Simulation summary

HSE06 hybrid DFT run on interstitial hydrogen near the interface of SiO₂ with Si₀.₇₅Ge₀.₂₅(001) pseudomorphically strained to Si, 5.4 Å into the amorphous SiO2 from interface 1, bonded to 1 O at charge +1, bonded to 1 Si at charge -1, Fermi level at the VBM of Si0.75Ge0.25, against H2 molecules (remark: one site in one model; its depth differs with its charge; not checked against measurements) finished: formation energy for a defect charge of -1 = 2.51 eV
r²SCAN on HSE06 geometries run on low quartz (SiO₂), aluminum-germanium pair (AlSi–GeSi), charge 0, spin 1/2, about C1 symmetry, nucleus: Al with 4 O at 1.69 to 1.84 Å, part of the defect, 1.84 Å from the atom with the most spin (remark: HSE06, which gave the structure, may spread the hole too far; the isotropic part lacks core polarization) finished: isotropic hyperfine parameter a for ²⁷Al = -26.4 MHz, ²⁷Al dipolar hyperfine coupling b (A∥ = a_iso + 2b) = 0.39 MHz
RPBE//rev-vdW-DF2 run on surface reaction CH₂CHCH₂(ads) → CH₂CHCH(ads) + H(ads) on Co/Si-terminated CoSi(100) with 13.7 Si adatoms per nm², cell cross-section 1.17 nm^2 (remark: the surface itself rearranges; the barrier may be far too high, as the path may not begin at the reactant's lowest pose) finished: reverse activation energy relative to the separately adsorbed products = 1.87 eV
PBEsol at r²SCAN's lattice run on monoclinic ZrO₂, silicon atom occupying a zirconium lattice site (SiZr), charge 0, C1 symmetry, local vibrational mode: the 2nd highest of 3 (remark: its lab check passed, but had no case like this; the structure may be metastable in r2SCAN) finished: harmonic wavenumber = 823 1/cm
r²SCAN+rVV10//rev-vdW-DF2 run on (CH₃)₃CN-covered Al-terminated Al₃Ta(110), cell cross-section 1.86 nm^2 (remark: not checked against measurements; the surface itself rearranges; at best metastable in rev-vdW-DF2; lies above a mixture of thinner and denser layers in rev-vdW-DF2; may be far too high, as forms that rebuild the surface were set aside) finished: adsorbate formation energy, averaged over all adsorbates at 4.8/nm², with respect to CH₄(g), NH₃(g) and H₂(g) = 3.71 eV
RPBE ΔSCF on r²SCAN+rVV10 geometries run on bare Co(0001), C atom (in C5H5Mg; bonded to H, 2 C and Mg; one of 5 alike) of reacted MgCp2 (split into C5H5Mg (on Co) and C5H5 (on Co)), coverage 1.19 per nm² (remark: not checked against measurements; other products may be lower; the hole is probably overscreened in this small cell; a charge-transfer final state, so the main line may lie higher) finished: core-level C 1s binding-energy shift (relative to C bonded to H, 2 C and Mg in gaseous MgCp2, after adding the adsorbate-free surface's work function) = -0.57 eV
PBEsol ΔSCF on r²SCAN+rVV10 geometries run on clean W(110) surface, Hf atom (bonded to 3 N and 5 C) of intact adsorbed HfCp(NMe2)3, coverage = 0.88/nm2 (remark: not checked against measurements; less sure for a transition metal in a compound) finished: core-level Hf 4f7/2 binding-energy shift (relative to Hf bonded to 3 N and 5 C in gaseous HfCp(NMe2)3, after adding the adsorbate-free surface's work function) = 0.23 eV
PBE0-D3(BJ)//ωB97X-D3(BJ) run on bond scission in a free AlCl₃(NH₃) molecule to form AlCl₃ and NH₃ (remark: not checked against measurements) finished: bond strength (BDE, 0 K) = 1.60 eV
RPBE//r²SCAN+rVV10 run on bulk solid HfF₄ [C2/c], etch reaction HfF4(s) + 4 CH4(g) → Hf(CH3)4(g) + 4 HF(g) (remark: only r2SCAN+rVV10 has a lab check's verdict) finished: overall ΔE per removed atom = 10.04 eV
ωB97X-D3(BJ) run on the gas-phase insertion Pt(CH3)2(cod) + SiCl2 → Pt(SiCl2CH3)(CH3)(cod), cod: 1,5-cyclooctadiene finished: entropy of reaction at 298 K and 1 bar = -174.6 J/(mol K), ΣZPE(products) − ΣZPE(reactants) = 6.9 kJ mol⁻¹
ωB97M-V//r²SCAN+rVV10 with a CCSD(T) cluster correction run on β-Si₃N₄(0001) surface with 6.0 NH₂ and 6.0 NH groups per nm², etch step (*N)2(*NH)Si(NH2) + HF(g) → (*N)2SiF(NH2)···*NH2 (HF adding across the Si-N back bond (to *NH)), 1.50 nm^2 surface supercell (remark: r2SCAN+rVV10 missed its lab check on barriers; a higher saddle may lie on the way; the saddle covers only part of the step) finished: activation energy Ea, referenced to the adsorbed state = 1.36 eV, ΔETS (relative to the separated reactants) = 0.73 eV, backward reaction barrier = 0.35 eV
RPBE on rescaled r²SCAN geometries run on Ta [Im3̄m, #229] (remark: not checked against measurements) finished: bulk ballistic conductance per unit area along [11̄1̄] at 300 K = 1.69 ×10¹⁵ S/m²
HSE06 hybrid DFT run on zinc-blende GaP [F-43m], vacancy of Ga, in its lowest form at each charge (remark: not checked against measurements) finished: lowest principal value of the defect elastic dipole, q = -1, Fermi energy at the valence-band maximum (expansion positive) = -6.2 eV, middle eigenvalue of the elastic dipole tensor, charge state -1, EF at the valence band maximum (positive for lattice expansion) = -6.1 eV, elastic dipole tensor, max. principal value (q = -1, EF at VBM, > 0 for expansion) = -1.1 eV
ωB97X-D3(BJ) run on gas-phase silylation reaction MoO₂Cl₂ + SiH₂Cl₂ → MoO₂(SiHCl₂)Cl + HCl (remark: a species has a lower, rearranged form) finished: d(Mo–Si) of the new bond in the first product = 2.54 angstrom, Mayer bond order of the first product's new molybdenum–silicon bond = 0.89, net atomic charge of Mo in the first product by Hirshfeld partitioning = 0.77 e
RPBE//r²SCAN+rVV10 run on bulk solid AlF₃ [R-3c], etch reaction AlF3(s) + pyridine(g) → AlF3(py)(g) (py = pyridine) (remark: only r2SCAN+rVV10 has a lab check's verdict) finished: overall ΔE per removed atom = 0.28 eV
optB88-vdW//rev-vdW-DF2 run on reaction Mo(NH3)(Cp)* → Mo(NH3)* + (Cp)* on Mo/N-terminated β-Mo2N(001) (remark: this method puts whole depositions too far uphill) finished: energy change of the surface reaction, each species adsorbed on its own = 0.04 eV
r2SCAN meta-GGA run on monoclinic HfO₂ [P2₁/c, #14], Moᵢ migration, path: the lowest for long-range travel along one line, charge +2 (remark: a rival form or path lies close; the supercell may bias an open shell's anisotropy; not checked against measurements) finished: dE_m/dε for in-plane biaxial strain, (001) plane (ε > 0 in tension) = -146 meV/%, strain derivative of the migration barrier for uniaxial stress along [100] (tensile strain positive) = -123 meV/%
ωB97M-V//PBE0-D3(BJ) run on gas-phase reaction HF → F + H (remark: not checked against measurements) finished: molar reaction enthalpy at 298 K = 562.2 kJ mol⁻¹
LAK ΔSCF on r²SCAN geometries run on underdense amorphous InGaZnO₄ of density 5.24 g/cm³, pristine structure from quench run 8 (remark: such values missed their lab check; a learned potential made the glass) finished: Δ(ΔBE) vs. crystalline In₂O₃ (mean O 1s BE minus mean In 3d BE) = 0.05 eV, change in the mean core-level separation Eb(O 1s) − Eb(Ga 2p) compared with the β-Ga₂O₃ crystal = -0.22 eV, Δ(ΔBE) vs. crystalline ZnO (mean O 1s BE minus mean Zn 2p BE) = -0.34 eV
CCSD(T)//ωB97X-D3(BJ) run on gas-phase dissociative ionization e⁻ + SbMe2(NCO) → SbMe(NCO) + CH3⁺ + 2 e⁻ (remark: not checked against measurements) finished: minimum energy thermochemically required for the reaction at 0 K = 12.33 eV
rev-vdW-DF2 run on reaction of adsorbed Ta(NH)I₅ with adsorbed H to form adsorbed Ta(NH)I₄ and HI on the N-terminated (101̄1) surface of ε-TaN (remark: this method puts whole depositions too far uphill; a pose with a barely broken bond is lower) finished: energy change of the surface reaction, each species adsorbed on its own = -1.43 eV
HSE06 on r²SCAN geometries run on Si [Fd3̄m, #227], Rh substituting for Si at the 90° Shockley partial, Burgers vector 1/6⟨112⟩, line along ⟨110⟩, glide plane (111), core structure: glide set, with the double-period reconstruction, one defect per 15.4 Å of line (remark: not checked against measurements) finished: most stable charge state at the dislocation core with the Fermi level at mid-gap = -1 e, ground-state charge of the defect in bulk material away from the dislocation, EF at the middle of the band gap = 1 e, ε(0/-1) − E_VBM,bulk at the core = 0.29 eV, ε(+1/0) − E_VBM in the bulk = 0.59 eV, ε(0/-1) − E_VBM in the bulk = 0.88 eV
DFT-LDA run on wurtzite AlN with In on 16.7% of the cation sites, (0001) film at +2% biaxial strain, one quasi-random Al40In8N48 cell, single domain (remark: not checked against measurements) finished: C11 = 326 GPa, C12 = 111 GPa, C13 = 106 GPa, C33 = 302 GPa, C44 = 105 GPa
HSE06 + a hydrogenic model with r²SCAN's band mass run on MgO [Fm-3m], Er on Mg's site (remark: the host's gap may be too narrow; this method missed its lab check; 4f levels left out) finished: ε(+1/0) − Ev = 6.49 eV, Ec − ε(+1/0) = 0.05 eV
r²SCAN+rVV10 run on one Nb atom on free-standing monolayer 1T-HfSe2 with one Se vacancy in the upper face, where it lands from below (remark: the spin state depends on the k-mesh) finished: local magnetic moment on the Nb atom from Hirshfeld partitioning = 0.11 Bohr magnetons, total magnetisation = 1 Bohr magnetons
r²SCAN + Landauer transport run on Lu-rich antiphase boundary on (1 0 1) with displacement vector 1/2[1 -1 0] in L12 Al3Lu (remark: this method missed its lab check on pure metals' clean boundaries) finished: AR = 1.39 fΩ m², mean reflection coefficient for electrons = 44.3 %, ballistic Landauer conductance per unit area = 0.3175 ×10¹⁵ S/m²
r²SCAN+rVV10 run on wurtzite ZnO alloyed with Li and Y at 4.17% and 4.17% of the cation sites, respectively, stress-free, Zn₄₄Li₂Y₂O₄₈ SQS supercell, one configuration finished: effective coordination number around Zn = 4.0, mean bond length at Zn sites = 1.968 angstrom, effective coordination number around Li = 4.0, mean bond length at Li sites = 1.976 angstrom, effective coordination number around Y = 4.0, mean bond length at Y sites = 2.136 angstrom
r2SCAN meta-GGA run on amorphous mixed oxide of indium, gallium and zinc in the atomic proportions 3:2:1, O atom (bonded to 1 In, 2 Ga and 1 Zn; to 1 In, 1 Ga and 1 Zn without the defect; 2.60 Å from the defect) at interstitial H (charge -1; as H on metal; nearest metals Ga at 1.6 Å, In at 2.5 Å, In at 2.7 Å, Ga at 3.2 Å and Ga at 3.3 Å) (remark: such values missed their lab check; a learned potential made the glass; usually not the lowest form at this charge; includes a lasting rearrangement of the glass) finished: ¹⁷O quadrupole coupling C_Q (eQV_zz/h) = 2.72 MHz, quadrupole asymmetry parameter η = 0.33
r²SCAN+rVV10 run on polar orthorhombic HfO₂ (space group 29) with a cation-site Ce fraction of 37.5%, unstressed, one Hf₂₀Ce₁₂O₆₄ SQS, uniform polarization inversion, polar → tetragonal → reversed polar (remark: the polar phase is strongly distorted) finished: volume per cation site (TS) = 35.92 Å3, theoretical band gap (at the transition state) = 2.26 eV
r2SCAN meta-GGA run on diffusion of the Al self-interstitial along the coincidence interface of Al3Sc(111) with Ti-terminated TiN(111), 1:4 lattice match, 0° rotation, strains of -3.4% and -3.4% in TiN (remark: this method missed its lab check; an idealized interface) finished: segregation energy relative to the same defect in bulk Al₃Sc (negative = favourable) = -0.61 eV
a collision-limit estimate on ωB97M-V//PBE0-D3(BJ) run on gas-phase reaction [BH2(NEtMe)]2 → 2 BH2(NEtMe) (remark: not checked against measurements) finished: upper limit of log10 k∞ (k∞ in s⁻¹) at 200 °C = 12.1
DFT (PBEsol) run on boron-doped HfO₂ in the polar Pca2_1 phase, B on 6.25% of cation sites with compensating V_O on 1.56% of O sites, zero pressure, single Hf₃₀B₂O₆₃ SQS realization, lowest switching path found with all atoms free to move independently, 32 f.u. (remark: not checked against measurements) finished: activation barrier for ferroelectric switching = 63.9 meV per formula unit